Crystal, Case, Method, Remark, Result
protonolysis reaction SiHCl3(g) + H2O2(g) → SiHCl2OOH(g) + HCl(g), -, r²SCAN-D4//ωB97X-D3(BJ), the same calculation in ωB97M-V missed its lab check on activation energies, singlet TS enthalpy relative to isolated reactants (T = 298 K) 64.2 kJ/mol
intermediate of the gas-phase reaction Ru(C2H5)Cp(CO)2 + Si(NH2)4 → Ru(NH2)Cp(CO)2 + Si(NH2)3(CH2CH3), "singlet, with both the old and the new bonds, off the path; second reactant: a molecular model of an amino group; surface modeled: silicon nitride", ωB97X-D3(BJ), -, Ru-C bond length (bond that breaks during the reaction) 2.49 Å; Mayer bond order of the reaction's scissile Ru–C bond 0.24; Si-N bond length (bond that breaks during the reaction) 1.84 Å; Mayer bond order of the reaction's scissile Si–N bond 0.88; ruthenium–nitrogen distance for the bond that the reaction forms 2.15 Å; Ru-N MBO (bond formed on reaction) 0.46